[HSE06 hybrid DFT] oxygen vacancy in amorphous In–Zn–O (In:Zn = 2:1), mean over 7 sites with 3 In around the O site (remark: a learned potential made the glass; probably too shallow; leaves out levels buried in the valence band; some of its traps are shallow in r2SCAN, and may ionise in a larger cell): ε_def − E_CBM (occupied Kohn-Sham level), q = 0 = -0.87 eV
[PBEsol on HSE06 geometries] silicon (Si), chromium at a substitutional site, charge -1, spin 3/2, about C3v symmetry, nucleus: Si with 3 Si at 2.32 to 2.36 Å and 1 Cr at 2.43 Å, 2.43 Å from the atom with the most spin, mean of 3 alike (remark: the isotropic part lacks core polarization): isotropic ²⁹Si hyperfine parameter A_iso = 40.1 MHz, anisotropic part b of the silicon-29 hyperfine interaction (where A∥ = a + 2b) = 2.96 MHz
[r²SCAN+rVV10] H-terminated Si0.5Ge0.5(100)-(2×1) (one H per dimer atom), band of the Si-H stretch of SiH bonded to two Ge and Si (mixed with the Si-H stretch of SiH bonded to three Ge; 2 modes per cell) at the reacting site before the step Si-H* + Hf(NMe2)4 → Si-Hf(NMe2)3* + HNMe2, 1.2 nm² cell (remark: not checked against measurements; this method's intensities are noisy on Si and Ge, and weak ones by twofold or more; one random arrangement of the alloy): per-cell infrared absorption intensity for light polarized normal to the surface = 49 km/mol
[r²SCAN ΔSCF on r²SCAN+rVV10 geometries] bare CoSi2(111) slab whose topmost trilayer is Si–Co–Si, C atom (bonded to O and Co, and to Co of the surface) of intact adsorbed CoCp(CO)2, coverage 0.91 per nm² (remark: its lab check passed, but had no case like this; partly dissociated, with a bond stretched by over 18%): binding energy E_b of the carbon 1s level with respect to the Fermi energy after calibration to one experimental line = 285.75 eV
[transition-state theory on r²SCAN+rVV10] a-SiO2 with a surface OH coverage of 4.1 per nm², reaction OH* + BuSH → SBu* + H2O (BuSH = butanethiol), 1.45 nm² cell, gas at 10 Pa (remark: this method missed its lab check on sticking probabilities; one patch of a glass that a learned potential made; the slab has a lower form): Arrhenius activation energy of the surface reaction starting from the adsorbed state at 250 °C = 1.53 eV, lg(A/s⁻¹) for the forward reaction of the adsorbed reactant, T = 250 °C = 11.9, log10(k/s⁻¹) from the adsorbed state at 250 °C = -2.8, log10(k_−1/s⁻¹) for the reverse step at 250 °C = 8.7, log10 of the fraction of impinging molecules that react at 250 °C = -12.4
[ωB97M-V without VV10//ωB97X-D3(BJ)] gaseous WCl3, name: tungsten trichloride (remark: not checked against measurements): static electronic polarizability (α_xx + α_yy + α_zz)/3 = 12.3 Å³
[scalar-relativistic r²SCAN] Nb–Bi pair (neutral atoms, isolated), lowest electronic state found: E_HOMO at R = 0.4 Å = -3.18 eV, E_HOMO at R = 0.45 Å = -3.51 eV, E_HOMO at R = 0.5 Å = -3.93 eV, E_HOMO at R = 0.6 Å = -4.91 eV, E_HOMO at R = 0.7 Å = -4.75 eV, E_HOMO at R = 0.8 Å = -4.50 eV
[GGA-PBEsol] ruthenium metal (Ru) (P63/mmc), atomic F adsorbate on the (0001)-oriented surface, unreconstructed, with the A step (close-packed, with a square microfacet), on the vicinal (01-19) surface with terraces 10.5 Å wide on average, between A and B steps in turn, one F per 8.1 Å of step, with F in the terrace's middle, in an hcp hollow, bonded to 3 Ru of the terrace (remark: converged only to about 0.04 eV): ΔΦ relative to the clean surface = 0.06 eV
[optB88-vdW//rev-vdW-DF2] reaction Ni(EtCp)2* → Ni(cyclo[C(CHCH3)CHCHCHCH])(EtCp)* + H* on Al/Ni-terminated NiAl(110) (remark: this method puts whole depositions too far uphill): energy of reaction with all species adsorbed separately = -0.17 eV
[GGA-PBEsol] an SnS-type monolayer of SnTe, at -2% strain along the zigzag axis with the other axis held, relaxed from a polar start (remark: not checked against measurements; it has no polar well): unit-cell length along the armchair direction = 4.473 Å, a_zigzag = 4.384 Å, thickness between the outermost atomic planes = 3.18 Å, armchair-axis polar displacement δ of the metal atoms = 0.001 Å, σ_armchair (2D, tension positive) = -0.58 N/m, 2D stress in the zigzag direction (tensile positive) = -1.03 N/m
[r2SCAN meta-GGA] silicon carbide (SiC) (P63mc), 4H polytype, in shear on (11-22) along [11-2-3], other stresses relaxed: lowest phonon frequency at 29.8% shear strain (small-supercell wavevectors, translational modes excluded, negative if imaginary) = 3.97 THz
[HISS + transition-state theory with r²SCAN prefactors] interstitial H in amorphous In-Ga-Zn-O with an In:Ga:Zn atomic ratio of 2:1:3, 162-atom sample no. 6 (remark: a learned potential made the glass; the activation energy is too high, to judge by measurements): common logarithm of the defect's diffusion coefficient in cm² s⁻¹, charge state +1, 100 °C = -21.2, common logarithm of the defect's diffusion coefficient in cm² s⁻¹, charge state +1, 200 °C = -16.9, common logarithm of the defect's diffusion coefficient in cm² s⁻¹, charge state +1, 300 °C = -14.1, common logarithm of the defect's diffusion coefficient in cm² s⁻¹, charge state +1, 400 °C = -12.2
[GGA-PBEsol] 3-atom In cluster on the unpassivated (001) surface of β-Mo2N-type tetragonal W2N, lowest heaped or upright form (remark: the surface is metastable, as it has a lower form): shortest In-In bond length in the cluster = 2.84 Å, shortest interatomic distance to W in the surface = 2.83 Å, overall charge state of the cluster from Bader charge analysis = -0.05 e, Hirshfeld net spin population N↑ − N↓ of the cluster = 0.0 Bohr magnetons, energy to detach the cluster from the support with its shape held frozen (positive if bound) = 6.39 eV
[r²SCAN + T-matrix and Boltzmann transport] wurtzite beryllia, fluorine dopant on an oxygen site, charge +1, no free-carrier scattering, 1e20 defects/cm³, averaged over directions (remark: this method missed its lab check on dopants that give free carriers): phonon thermal conductivity at room temperature with the defect's mass mismatch but unchanged force constants = 343 W/(m·K)
[harmonic transition-state theory on rev-vdW-DF2] the reaction CH3CH(CH3)CH3* → CH3C(CH3)CH3* + H* on N/Ti-terminated TiN(100) (remark: this method missed its lab check on barriers): log10(k_1/s⁻¹), forward step, T = 200 °C = -3.9, log10(k_1/s⁻¹), forward step, T = 300 °C = -1.3, log10(k_1/s⁻¹), forward step, T = 400 °C = 0.6, log10(k_rev/s⁻¹) at 300 °C, per site at unit coverages = 8.0, log10 of the reactive uptake coefficient per gas-surface collision at T = 300 °C = -13.2
[LDA on r²SCAN+rVV10 geometries] the 180° domain wall on (100) in tetragonal Pb0.667Sr0.333TiO3, one random arrangement of 180 sites (remark: not checked against measurements): areal energy density of the domain wall = 79 mJ/m²